In$_{4}$La$_{3}$Ni$_{2}$ (C2/m) | DFT (r2SCAN) | field gradient Vzz (Ni) 7.39 ×10²¹ V/m² | field gradient's asymmetry (Ni) 0.17 | quadrupole coupling size (Ni) 28.9 MHz | highest NQR line (Ni) 14.5 MHz
Ca$_{3}$Pd$_{4}$Sb$_{4}$ (Immm) | DFT (r2SCAN) | unscreened plasma energy of free electrons 3.36 eV | least unscreened plasma energy over polarisations 2.48 eV | lowest plasmon 13.55 eV | sunlight absorbed by an opaque piece 56 % | daylight through a 10 nm film 42 % | width of hyperbolic range 0.00 eV
CaO$_{10}$Si$_{4}$Sn (P4/ncc) | DFT (r2SCAN) | field gradient Vzz (Ca) -0.86 ×10²¹ V/m² | field gradient's asymmetry (Ca) 0.00 | quadrupole coupling size (Ca) 0.852 MHz | highest NQR line (Ca) 0.182 MHz | field gradient Vzz (Sn) -7.43 ×10²¹ V/m² | field gradient's asymmetry (Sn) 0.00
Ba$_{6}$N$_{2}$Rh (C2/m) | r²SCAN+rVV10 | log moment slope with log volume -1.71 | hydrostatic bulk modulus 15.5 GPa
YZrCu (Cmcm) | DFT (r2SCAN) | formation energy -0.1 eV per atom
GaPSe$_{3}$Te (P1) | r²SCAN+rVV10 | hole mass (at 14° from c) 0.42 m_e | hole mass (at 17° from [1−10]) 0.67 m_e | hole mass (at 13° from [111]) 1.7 m_e
Rb3U2PuS6 (C2/m) | r²SCAN+rVV10 | magnetic moment 0.9 μB per atom
F$_{8}$Ni$_{2}$Sr (C2) | r²SCAN+U | effective density of valence states at 300 K 9.8e+19 per cm³ | distance to the next valence band of its spin 0.51 eV | distance to the valence top of the other spin 0.43 eV
Cl$_{6}$MoPb (C2/c) | r²SCAN+U+rVV10 | magnetic moment 0.0 μB per atom
O$_{4}$Rb$_{4}$Ru (C2/m) | DFT (r2SCAN) | formation energy -1.4 eV per atom
Mn$_{2}$PdRh (Cmmm) | DFT (r2SCAN) | mean Bader basin volume (Mn) 11.1 Å³ | mean Bader basin volume (Rh) 17.8 Å³ | mean Bader basin volume (Pd) 17.2 Å³
full-Heusler AlHfRh$_{2}$ | DFT (r2SCAN) | permittivity at 633 nm (ε1) 3.6 | permittivity at 633 nm (ε2) 17